Calculated properties

Crystal	Space group	Case	Theory	Remark	Result	observed
Al5GaP6	Pmm2	-	PET-OMAD-S (machine-learned potential)	without LO-TO splitting	maximum zone-center phonon frequency (no LO-TO splitting) 449 1/cm	-
famatinite Cu3SbS4	I-42m	-	AM05	-	lowest optical phonon frequency at Γ (imaginary shown as negative) 77.48 1/cm	-
RhNiF6	R-3	in the ZnRhF6 lattice	WC	-	magnetization M 0.35 μB/atom	-
hcp Mg	P63/mmc	-	MS-B86bl	-	computed band gap 0.00 eV	band gap = 0 eV (hex, a metal, no gap)
ScCsS2	P-3m1	-	PBEsol	-	atomic volume 25.2 Å^3/atom	-
Ag5Sr	F-43m	in the CaAg5 lattice	HSE06	without LO-TO splitting	maximum zone-center phonon frequency (no LO-TO splitting) 224 1/cm	-
Y10BC	C2/m	-	HSE12s	-	atomic volume 29.5 Å^3/atom	-
Al2In3AsSb4	R3m	P = 0.5 GPa	r²SCAN	-	atomic volume 31.1 Å^3/atom	-
CuPt4	I4/m	+1.6% biaxial strain in the (001) plane	r²SCAN	-	out-of-plane strain normal to (001) -2.438 %	-
Zn2PbCs2Te4	C2/m	-	MACE-MPA-0+D3(BJ) (machine-learned potential)	-	Hill shear modulus 12.41 GPa; aggregate Young's modulus Y (VRH) 31.09 GPa; ν (Hill average) 0.253; vL (polycrystal) 2.573 km/s; polycrystalline shear wave velocity 1.480 km/s; θD from the mean sound velocity 147.8 K	-
CoNi7	Cmmm	-	PBEsol	doubtful: it relaxed to a cell whose proportions differ from the given one's by over 8%	density of states within about 0.4 eV of the Fermi energy 1.387 states/eV per atom; near-EF spin polarization -68.83 %; Hill shear modulus 113.5 GPa; aggregate Young's modulus Y (VRH) 292.7 GPa; highest Γ-point phonon frequency of the simulation cell 310.9 1/cm; largest local spin magnetic moment μ_spin 1.768 μ_B	-
Hg4SSe2Te	C2/m	in the Sn4SSe2Te lattice	PBEsol	-	density of states within about 0.2 eV of the Fermi energy 0.432 states/eV per atom	-
PdGeTe	F-43m	-	PBEsol	-	θD from the mean sound velocity 208.7 K	-
SnSSe	I41md	+1.5% uniaxial strain along [110], other dimensions held	PBEsol	-	computed minimum direct band gap 0.607 eV	-
KLiSO4	I-4	-	r²SCAN	-	crystal density 2.140 g cm⁻³; average nearest-neighbour interatomic distance 1.725 Å; a 5.401 Å; cell parameter along the c axis 7.559 Å; average distance from the K site to its 4 nearest neighbors 2.742 Å	KLiSO4 (P63): density = 2.393 g/cm³ (293 K)
MgZn5	R32	-	r²SCAN	-	density of states within about 0.2 eV of the Fermi energy 0.206 states/eV per atom; free-carrier plasma energy averaged over all directions 7.557 eV; ωp (basal plane) 6.359 eV; free-carrier plasma energy in the c direction 9.509 eV; direction-averaged ρλ 11.44 10⁻¹⁶ Ω m²; bulk resistivity × MFP, basal plane 14.75 10⁻¹⁶ Ω m²	-